DFT results

- aqueous cleavage of the Si-O bond of Si(OH)2-O in the ring Si(OH)2O(Si(OH)2O)2 (a cluster model of strained SiO2) by water, pure water, 3 explicit water molecules added, associative alternative to the lowest pathway identified: ωB97M-V/C-PCM//B3LYP-D4 (remark: this method missed its lab check) Gibbs energy barrier at 25 °C (largest rise from the reactants or any minimum reached first) 114.3 kJ/mol
- interstitial O in amorphous In-Ga-Zn oxide (In:Ga:Zn = 5:1:3), at a site where it rests at charge 0 as a peroxide ion, with O bonded to Zn at 1.97 Å, In at 2.35 Å, and O bonded to In at 2.11 Å, In at 2.16 Å: HSE06 (relaxed in HSE06) (remark: a learned potential made the glass; not checked against measurements, and a related check on crystals missed; the RPA puts such levels lower in energy; one site in one model) transition level below conduction band (0/-2) 0.59 eV
- Ba-doped anatase TiO2 with 1 Ba substituting for Ti and 1 oxygen vacancy per 12 formula units, lowest-energy configuration found, relaxed to zero stress, space group P1, parent anatase axes with a ≤ b, single domain at 0 K and constant strain: GGA-PBEsol (remark: the same calculation in r2SCAN+rVV10 missed its lab check; the anatase cell is partly reconstructed) lowest principal static permittivity 28.3, middle principal static permittivity 44.0, highest principal static permittivity 46.4
- gaseous SiCl3(OMe), name: trichloro(methoxy)silane: CCSD(T)//ωB97X-D3(BJ) (remark: not checked against measurements) vertical ionization energy 11.60 eV, adiabatic ionization energy 10.81 eV, adiabatic electron affinity 0.25 eV, anion vertical detachment energy 2.47 eV
- Al4Ca (space group I4/mmm), 0.2 at.% excess Al: RPBE + dilute-defect thermodynamics (remark: the same calculation in r2SCAN missed its lab check on diffusion in compounds) effective activation energy at 300 °C of diffusion by the Al vacancy, formation plus migration (along c) 0.94 eV, effective activation energy at 300 °C of diffusion by the Ca antisite-vacancy pair, formation plus migration (along c) 4.90 eV, effective activation energy at 300 °C of diffusion by the Al interstitial, formation plus migration (along c) 2.20 eV
- In-Zn-O in the amorphous phase (In:Zn at. ratio 1:5), O atom (of a hydroxyl; neighbours Zn at 1.96 Å (which has 4 O), Zn at 1.97 Å (4 O); H at 0.967 Å; 0.97 Å from the defect) at interstitial H (charge -1; as a hydroxyl; nearest metals Zn at 2.4 Å, Zn at 2.4 Å, Zn at 2.6 Å, Zn at 2.8 Å and Zn at 2.9 Å): r2SCAN meta-GGA (remark: not checked against measurements; a learned potential made the glass; it may ionize in a larger cell; metals trap two of the electrons, and in HSE06 such forms are almost never as stable as charge +1; includes a lasting rearrangement of the glass; without the cell's charged background, about 0.2 eV higher per unit of positive charge; with the core hole its sign may differ) initial-state O 1s binding-energy shift (relative to its element's mean in the defect-free film) 0.57 eV, initial-state O 1s binding-energy shift (relative to the same atom without the defect) 0.62 eV
- zinc blende gallium arsenide, O-vacancy pair (O_As–V_Ga), charge 0, spin 1, about Cs symmetry, nucleus: As with 3 Ga at 2.44 to 2.46 Å, with the most spin, mean of 2 alike: PBEsol on HSE06 geometries quadrupole coupling eQVzz/h of ⁷⁵As 26.1 MHz, net spin on the atom (in its Voronoi cell) 0.280 electrons
- beta-Ga2O3 (space group C2/m), N on O's site, charge 0, spin 1/2, on the O site with 3 Ga at a mean 1.87 Å, about Cs symmetry, nucleus: Ga with 5 O at 1.95 to 2.11 Å and 1 N at 1.96 Å, 1.96 Å from the atom with the most spin: PBEsol on HSE06 geometries (remark: the isotropic part lacks core polarization) isotropic ⁶⁹Ga hyperfine coupling a -103 MHz, axial ⁶⁹Ga hyperfine coupling b (A∥ = a + 2b) 1.72 MHz